DFT results

r2SCAN+D3(BJ) run on orthorhombic dipotassium ditelluride (KTe) in Pbam, -2.4% biaxial strain in the (001) plane finished: energy relative to the unstrained cell = 4.849 meV/atom, mean in-plane stress, positive in tension = -0.971 GPa
PBEsol run on triclinic BeAg2GeTe3Se in P1, -1.5% biaxial strain in the (001) plane finished: energy relative to the unstrained cell = 2.221 meV/atom, mean in-plane stress, positive in tension = -0.914 GPa
rVV10 run on monoclinic Zr2PbGeS6Se2 in Cm, +0.5% biaxial strain in the (100) plane finished: energy relative to the unstrained cell = 0.265 meV/atom, mean in-plane stress, positive in tension = 0.344 GPa
PET-OMat-S (machine-learned potential) run on rhombohedral NiRhF6 in R-3, -1.2% biaxial strain in the (0001) plane finished: energy relative to the unstrained cell = 0.545 meV/atom, mean in-plane stress, positive in tension = -0.597 GPa
PBEsol run on tetragonal Cs2SeF2Cl4 in I4/mmm, +2.25% uniaxial strain along [110], other dimensions held finished: energy relative to the unstrained cell = 0.693 meV/atom, uniaxial stress, positive in tension = 0.356 GPa
GFN1-xTB (tight binding) run on cubic copper (Cu) in Fm-3m, -1% uniaxial strain along [001] finished: energy relative to the unstrained cell = 0.105 meV/atom, uniaxial stress, positive in tension = -0.265 GPa
r2SCAN run on tetragonal AlGe2Sb in I-42d, +1.6% biaxial strain in the (001) plane, other dimensions held finished: energy relative to the unstrained cell = 5.541 meV/atom, mean in-plane stress, positive in tension = 2.027 GPa
LDA run on MgZn2S3 in P3m1, -0.5% biaxial strain in the (0001) plane finished: energy relative to the unstrained cell = 0.456 meV/atom, mean in-plane stress, positive in tension = -0.740 GPa
r2SCAN+D3(BJ) run on monoclinic SnWMoS6 in Cm, -1% uniaxial strain along [010] finished: energy relative to the unstrained cell = 1.238 meV/atom, uniaxial stress, positive in tension = -2.031 GPa
PBEsol run on delafossite ScCuO2 in R-3m, +1.5% biaxial strain in the (11-20) plane, other dimensions held finished: energy relative to the unstrained cell = 7.021 meV/atom, mean in-plane stress, positive in tension = 5.783 GPa
PBEsol+D3(BJ) run on tetragonal Li2TlGaTe4 in I-4, -2% uniaxial strain along [001] finished: energy relative to the unstrained cell = 0.672 meV/atom, uniaxial stress, positive in tension = -0.341 GPa
r2SCAN run on rhombohedral KTlPb2Cl6 in R3, +3% biaxial strain in the (10-10) plane finished: energy relative to the unstrained cell = 3.317 meV/atom, mean in-plane stress, positive in tension = 0.548 GPa
PBEsol run on NaLi2BiBr6 in R-3, +0.75% biaxial strain in the (0001) plane finished: energy relative to the unstrained cell = 0.379 meV/atom, mean in-plane stress, positive in tension = 0.278 GPa
rigid-ion Morse (force field) run on SnGeO4 in I-4m2, +2% biaxial strain in the (001) plane, other dimensions held finished: energy relative to the unstrained cell = 13.74 meV/atom, mean in-plane stress, positive in tension = 8.866 GPa
PET-MAD-S 1.6 (machine-learned potential) run on zinc-blende ZnSe, -3% uniaxial strain along [111] finished: energy relative to the unstrained cell = 6.845 meV/atom, uniaxial stress, positive in tension = -3.114 GPa
SevenNet-l3i5+D3(BJ) (machine-learned potential) run on wurtzite beryllium sulfide, -0.75% biaxial strain in the (11-20) plane finished: energy relative to the unstrained cell = 0.931 meV/atom, mean in-plane stress, positive in tension = -1.424 GPa
r2SCAN run on monoclinic barium bismuthate in C2/m, +2% biaxial strain in the (001) plane finished: energy relative to the unstrained cell = 7.482 meV/atom, mean in-plane stress, positive in tension = 3.541 GPa
rev-vdW-DF2 run on 3R-molybdenum diselenide, -0.8% uniaxial strain along [0001] finished: energy relative to the unstrained cell = 0.261 meV/atom, uniaxial stress, positive in tension = -0.368 GPa
MEAM (force field) run on tetragonal CoMn3Ni4 in P4/mmm, +1.6% uniaxial strain along [110] (remark: not the ground state) finished: energy relative to the unstrained cell = 1.200 meV/atom, uniaxial stress, positive in tension = 2.091 GPa
PET-OMat-S (machine-learned potential) run on monoclinic Mg3VO4 in P2/c, -3.6% biaxial strain in the (100) plane finished: energy relative to the unstrained cell = 29.27 meV/atom, mean in-plane stress, positive in tension = -13.76 GPa
r2SCAN run on rhombohedral potassium niobate, +2.4% biaxial strain in the (11-20) plane, other dimensions held finished: energy relative to the unstrained cell = 11.36 meV/atom, mean in-plane stress, positive in tension = 5.762 GPa
r2SCAN run on B4 zinc oxide, +2.4% biaxial strain in the (10-10) plane, other dimensions held finished: energy relative to the unstrained cell = 13.38 meV/atom, mean in-plane stress, positive in tension = 7.213 GPa
PBEsol run on 2H-copper aluminum oxide, +1% biaxial strain in the (11-20) plane finished: energy relative to the unstrained cell = 2.563 meV/atom, mean in-plane stress, positive in tension = 4.657 GPa
MACE-MPA-0 (machine-learned potential) run on tetragonal Co4PtAl5 in P4/mmm, +3.38% shear strain between [110] and [001] finished: energy relative to the unstrained cell = 5.114 meV/atom, shear stress = 3.990 GPa